* YOsSi in P-62m, (11-21) surface: PET-MAD adsorption energy of whole N2 by a learned potential, which relaxed the structures -1.35 eV
* Th2RuPdSb4 in P-4m2, (101) surface: PET-MAD adsorption energy of whole N2 by a learned potential, which relaxed the structures -0.82 eV
* ZrMoRu2As2 in P21/m, (101) surface: PET-MAD adsorption energy of whole N2 by a learned potential, which relaxed the structures -1.26 eV
* HoPdIn in #189, (11-21) facet: PET-MAD adsorption energy of whole N2 by a learned potential, which relaxed the structures -0.43 eV